DFT results

GAM gives Ti2IrSi2 in P4/mbm, No. 127 an average DOS within approximately ±0.4 eV of the Fermi level of 0.554 states/eV per atom.
WC gives the CaPd2PAs(100) surface in I4mm, No. 107 (8.4 Å thick) (remark: doubtful: it includes the strain energy of another functional's geometry) a surface energy σ of 1.08 J m⁻².
r2SCAN meta-GGA gives the TaPt2(110) surface in I4/mmm, No. 139 (7.2 Å thick) an average DOS within approximately ±0.2 eV of the Fermi level of 0.534 states/eV per atom.
PET-OMAD-S (machine-learned potential) gives Ca2ScAgTe4 in P2/m a V/N of 28.2 Å^3/atom.